| compound | method | result |
|---|---|---|
| Cr adatom/4H-SiC(0001):H (one H on each outermost Si) | r2SCAN+rVV10 | nearest-neighbor H distance at the saddle point of the minimum-barrier hop 2.15 Å; Δz from the clean surface's topmost atom, at the saddle point of the hop with the lowest activation energy 1.51 Å; net Bader charge at the saddle point of the lowest-energy hopping path 0.19 e; magnitude of the adatom's Hirshfeld spin moment at the transition state of the lowest-barrier hop 5.48 μB |
| Au₁ on H-passivated diamond(111) (one H per top C atom) | r2SCAN+rVV10 | distance to the closest H atom at the energetically most favorable site 2.26 Å; adatom height at the lowest-energy site, relative to the outermost atom of the clean surface 1.77 Å; Bader charge at the lowest-energy site -0.16 e; magnitude of the adatom's Hirshfeld magnetic moment (spin only) at the lowest-energy site 0.72 μB |